First-principles data

TaOF3 (Cmcm) was studied in r2SCAN+rVV10, where its ρ_calc equals 6.60 g/cm³, its decomposition energy ΔEd (compound minus competing phases) equals -46 meV per atom and its atomization energy per atom equals 6.21 eV per atom. LaLiSi2O6 (C2/c) was studied in r2SCAN, where its heat of formation equals -3.1 eV per atom. Within an optimally tuned hybrid with spin-orbit coupling, MgIn2Se4 (Fd-3m) is found to have a calculated Eg of 2.1 eV. Within PBE, Lu3O3(BO3) (P-1) is found to have a volume of 13 Å3/atom. Sn6Ru4Gd (I-42m) was studied in r2SCAN, where its bulk modulus equals 130 GPa. Within r2SCAN, Pb13In2Nb2S3 (P-6m2) is found to have a heat of formation of -0.3 eV per atom. Within r2SCAN, LuHfAsSe (R3m) is found to have a heat of formation of -1.4 eV per atom. Within r2SCAN+rVV10, LaCI (C2/m) is found to have a ρ_calc of 5.42 g/cm³, an atomization energy per atom of 5.57 eV per atom and a density of states at the Fermi level of 0.32 per eV per atom.